Si(100)-(2×1):NH2,H (one pair per dimer, NH2 confined to one side of the dimer row), reaction [C4H9S]* + Ru(EtCp)2 → EtCp* + [C4H9S]Ru(EtCp) (Ru(EtCp)2 = bis(ethylcyclopentadienyl)ruthenium) at a full inhibitor layer of butanethiol (bound by BuSH + NH2* → C4H9S* + NH3; 3.4 per nm²), cell footprint 1.18 nm²
functional: optB88-vdW//r²SCAN+rVV10
remark: not checked against measurements; from a constrained structure, not a true saddle
transition-state energy (relative to the separated reactants): 3.91 eV
activation barrier (from the adsorbed state): 4.81 eV

TiN (100), bare, reaction Mo(cht)(CO)3 → C10H7MoO3* + H* (by C-H scission, on the surface's metal atoms; Mo(cht)(CO)3 = tricarbonyl(cycloheptatriene)molybdenum) at a full inhibitor layer of ethanol (bound by EtOH → C2H5O* + ½ H2; 6.7 per nm²), cell footprint 1.78 nm²
functional: optB88-vdW//r²SCAN+rVV10
remark: not checked against measurements; from a constrained structure, not a true saddle; its electronic state is in doubt; other bonds change too
activation barrier (from the adsorbed state): 3.40 eV

a-HfO2 with 6.7 F/nm², tricarbonyl(trimethylenemethane)ruthenium adsorbed on a full inhibitor layer of butanethiol (bound by BuSH + F* → C4H9S* + HF; 4.2 per nm²), less one molecule per cell,, cell footprint 1.19 nm²
functional: transition-state theory on ωB97M-V//r²SCAN+rVV10
remark: not checked against measurements; one patch of a glass that a learned potential made; the slab has a lower form; with estimated vibrations
Arrhenius activation energy of molecular desorption (250 °C): 0.74 eV
log10 of the rate constant of molecular desorption in s⁻¹ (150 °C): 8.7
log10 of the rate constant of molecular desorption in s⁻¹ (250 °C): 10.4
log10 of the rate constant of molecular desorption in s⁻¹ (350 °C): 11.5

methylated amorphous SiO2 (a model of SiOCH), with 2.8 Si-CH3 and 1.4 OH per nm², bis(hexafluoroacetylacetonato)copper adsorbed, 2.90 nm² cell
functional: transition-state theory on r²SCAN+rVV10
remark: not checked against measurements; one patch of a glass that a learned potential made; the slab may have a lower form
Arrhenius activation energy of molecular desorption (250 °C): 1.17 eV
log10 of the prefactor of molecular desorption in s⁻¹ (250 °C): 18.9
log10 of the rate constant of molecular desorption in s⁻¹ (150 °C): 4.8
log10 of the rate constant of molecular desorption in s⁻¹ (250 °C): 7.5
log10 of the rate constant of molecular desorption in s⁻¹ (350 °C): 9.3
log10 of the rate constant of molecular desorption in s⁻¹ (450 °C): 10.6

bare Ru(0001) surface, tris(acetylacetonato)iridium adsorbed on a full inhibitor layer of (dimethylamino)trimethylsilane (bound by SiMe3(NMe2) → SiC5H14N* + ½ H2; 1.9 per nm²), less one molecule per cell,, 1.57 nm² surface unit cell, gas-phase pressure of 10 Pa
functional: transition-state theory on optB88-vdW//r²SCAN+rVV10
remark: not checked against measurements; with estimated vibrations
log10 of the equilibrium fractional coverage by the intact molecule, ignoring reactions (250 °C): -6.9

hydroxylated m-ZrO2(-111) with 4.5 bridging OH/nm², MoO2Cl2 adsorbed on a full inhibitor layer of butanethiol (bound by BuSH + OH* → C4H9S* + H2O; 3.0 per nm²), cell footprint 1.33 nm²
functional: transition-state theory on optB88-vdW//r²SCAN+rVV10
remark: not checked against measurements; with estimated vibrations
Arrhenius activation energy of molecular desorption (400 °C): 1.96 eV
log10 of the rate constant of molecular desorption in s⁻¹ (250 °C): -0.2
log10 of the rate constant of molecular desorption in s⁻¹ (400 °C): 4.0
log10 of the rate constant of molecular desorption in s⁻¹ (550 °C): 6.7

β-Mo2N-type W2N(001), tetragonal, bare, reaction MoCl5 → MoCl3* + Cl* + Cl* (in which further bonds part too), 1.46 nm² surface unit cell, gas-phase pressure of 10 Pa
functional: transition-state theory on r²SCAN+rVV10
remark: this method missed its lab check on sticking probabilities; other bonds change too; the slab has a lower form
log10 of the reverse rate constant in s⁻¹ (250 °C): 6.1

amorphous Al2O3 surface with an OH density of 7.2 nm⁻², reaction C6H15OSi* + H2 → C6H16OSi + H* at a full inhibitor layer of butyl(dimethylamino)dimethylsilane (bound by SiMe2(nBu)(NMe2) + H* → SiC6H15* + C2H7N; 2.7 per nm²), cell footprint 1.11 nm²
functional: r²SCAN+rVV10
remark: one patch of a glass that a learned potential made; the slab has a lower form
length of the new H-Al bond in the product: 1.63 Å

β-Si3N4(0001) with 6.0 Si-H and 6.0 NH per nm², reaction N-H* + Ru(EtCp)2 → N-Ru(EtCp)* + EtCpH (Ru(EtCp)2 = bis(ethylcyclopentadienyl)ruthenium), 1.50 nm² cell
functional: ωB97M-V//r²SCAN+rVV10
remark: not checked against measurements; other bonds change too
reaction energy (from the separated reactants to the separated products): 1.73 eV

hydroxylated wz-ZnO(0001) slab with a bridging OH surface density of 5.6 nm⁻², reaction O-H* + HfCl4 → O-HfCl3* + HCl at a full inhibitor layer of aniline (bound by aniline + OH* → C6H6N* + H2O; 4.9 per nm²), less one molecule per cell,, cell footprint 1.44 nm²
functional: HSE06-D3(BJ)//r²SCAN+rVV10
remark: not checked against measurements; from a constrained structure, not a true saddle; the polar slab has an unscreened field; the reference layer relaxed to a lower form; the true top may be higher
transition-state energy (relative to the separated reactants): 0.69 eV
activation barrier (from the adsorbed state): 1.40 eV
shift of the transition-state energy by the inhibitor (inhibited less uninhibited surface, each at its best site): 3.82 eV

bare Ir(111) surface, bis(ethylcyclopentadienyl)ruthenium adsorbed on a full inhibitor layer of (dimethylamino)trimethylsilane (bound by SiMe3(NMe2) → SiC5H14N* + ½ H2; 1.9 per nm²), cell footprint 1.59 nm²
functional: rev-vdW-DF2//r²SCAN+rVV10
remark: not checked against measurements
molecular adsorption energy (negative if bound): -0.75 eV

bare Mo(110) surface, reaction MoCl5 → MoCl4* + Cl* at a full inhibitor layer of (dimethylamino)dimethyl(octyl)silane (bound by SiMe2(nOct)(NMe2) → SiC12H28N* + ½ H2; 2.6 per nm²), 1.54 nm² surface unit cell, gas-phase pressure of 10 Pa
functional: transition-state theory on optB88-vdW//r²SCAN+rVV10
remark: not checked against measurements; a product has no bond to the surface, and might desorb; each molecule is taken to wait as the bound ion; from a constrained structure, not a true saddle; with estimated vibrations
log10 of the reverse rate constant in s⁻¹ (400 °C): -1.7